* CaAu3Ga3 (P21/m): DFT-r2SCAN total magnetic moment per atom 0.00 μB/atom
* Tb2Zn2Ga3 (Cmcm): DFT-r2SCAN (remark: 4f moments left out) total magnetic moment per atom 0.00 μB/atom
* LaMo₂Si₂C (P4/mmm, tetragonal): DFT-r2SCAN total magnetic moment per atom 0.00 μB/atom
* Zr₃RhS (Cmcm, orthorhombic): DFT-r2SCAN total magnetic moment per atom 0.00 μB/atom
* Si₁₅CS₃₂ (I4̄, tetragonal): B3LYP total magnetic moment per atom 0.00 μB/atom
* LiInO₂ (R3̄m, rhombohedral): r2SCAN+rVV10 total magnetic moment per atom 0.00 μB/atom
* Mn2Fe3Ga3 (Pmmm): DFT-r2SCAN total magnetic moment per atom 1.69 μB/atom
* Cs₃IO₅ (Cmcm, orthorhombic): DFT-r2SCAN total magnetic moment per atom 0.00 μB/atom
* BiGaO3 (Pnma): r2SCAN+U+rVV10 total magnetic moment per atom 0.00 μB/atom
* full-Heusler Fe₂TaGa: DFT-r2SCAN total magnetic moment per atom 0.00 μB/atom
* Ti₂TcCo (Fm3̄m, cubic): DFT-r2SCAN total magnetic moment per atom 0.00 μB/atom
* SrMg₄Ga₂ (Cmmm, orthorhombic): revTPSS total magnetic moment per atom 0.00 μB/atom
* TiPt5Sb (P4/mmm): DFT-r2SCAN total magnetic moment per atom 0.00 μB/atom
* NaTbCdTe₃ (Cmcm, orthorhombic): r2SCAN+rVV10 (remark: 4f moments left out) total magnetic moment per atom 0.00 μB/atom
* TbMg₄O(BO₃)₃ (Cm, monoclinic): DFT-r2SCAN (remark: 4f moments left out) total magnetic moment per atom 0.00 μB/atom
* NdSmTe₃ (Pnma, orthorhombic): r2SCAN+rVV10 (remark: 4f moments left out) total magnetic moment per atom 0.00 μB/atom
* BaMg₃Cd₁₂Te₁₆ (I4̄3m, cubic): HSEsol total magnetic moment per atom 0.00 μB/atom
* CrB-type CaSi (Cmcm, orthorhombic): DFT-r2SCAN total magnetic moment per atom 0.00 μB/atom
* HoRh₂Si₂ (I4/mmm, tetragonal): DFT-r2SCAN (remark: 4f moments left out) total magnetic moment per atom 0.00 μB/atom
* KPt₂Se₃ (P3̄m1, trigonal): r2SCAN+rVV10 total magnetic moment per atom 0.00 μB/atom
* CaHf2OsIr2 (P-3m1): DFT-r2SCAN total magnetic moment per atom 0.00 μB/atom
* La₅Ga (C2/m, monoclinic): DFT-r2SCAN (remark: the magnetic order is undecided) total magnetic moment per atom 0.05 μB/atom
* CsTmSiS4 (P212121): DFT-r2SCAN (remark: 4f moments left out) total magnetic moment per atom 0.00 μB/atom
* CdIn₄Sb₄Se (Cm, monoclinic): HSE06+D3 total magnetic moment per atom 0.00 μB/atom